Q: What does r2SCAN give for CaCu₆O₈ (space group Fm3̄m)?
A: The atomic volume is 13 Å3/atom.